With DFT (PBE), we obtain for an ultrathin sheet of Ga6SeS5 (remark: doubtful: the cell and its end members may not have kept one structure) an E_mix (reference: GaSe and GaS sheets of the same type) of 1.755 meV atom⁻¹.

Calculations on an ultrathin sheet of Ga3SeS2 with PET-OMat-S (machine-learned potential) yield an E_mix (reference: GaSe and GaS sheets of the same type) of 3.661 meV atom⁻¹.